BaVF$_{6}$ [R-3] by DFT (LDA) (remark: doubtful: it includes the strain energy of another functional's geometry) -> E$_{form}$ -3.69 eV per atom
Ta$_{5}$WMo$_{4}$ [P4/mmm] by r²SCAN+rVV10 -> E$_{form}$ -0.17 eV per atom